DFT results

Q: What does DFT (PBEsol) give for iron digermanide (I4/mcm, No. 140)?
A: The G is 93 GPa and the Young's modulus (Y) is 230 GPa.

Q: What does DFT (r2SCAN) give for ZrNbN2 (P63/mmc, No. 194)?
A: The G is 135 GPa and the Young's modulus (Y) is 351 GPa.

Task: estimate the r2SCAN+rVV10 result for the (311) face of gallium phosphide (remark: may be polar).
Answer: surface energy γ 1.3 J m-2
Measurements on GaP (F-43m) find a surface energy of 2.6 J/m² (single crystal, (100) face, indentation bend fracture).

Task: estimate the hybrid DFT (HSE06) result for CaCdW2O8 (I-4, No. 82).
Answer: calculated Eg (direct) 4.78 eV

Task: estimate the DFT (r2SCAN) result for Sc5AsTe5 (C2/m, No. 12).
Answer: elongation of the crystal's equilibrium form 1.08, flatness of the equilibrium crystal shape 1.248, fraction of the Wulff shape covered by the predominant {hkl} family 40 %, weighted surface energy γ̄ (Wulff shape) 0.42 J m-2, formation energy of a 5-nanometer particle -1.336 eV/atom and equilibrium crystal shape (ECS) sphericity Ψ 0.81

Q: What does DFT (r2SCAN) give for Sb12SiO20 (I23, No. 197)?
A: The volume is 15 Å3/atom.

Q: What does DFT (r2SCAN) give for MoMn3B4 (Pm, No. 6)?
A: The G is 180 GPa and the Young's modulus (Y) is 425 GPa.

Q: What does DFT (r2SCAN) give for the (230) face of Zn2SnSiN4 (Pc, No. 7) (remark: may be polar)?
A: The surface energy γ is 1.9 J m-2.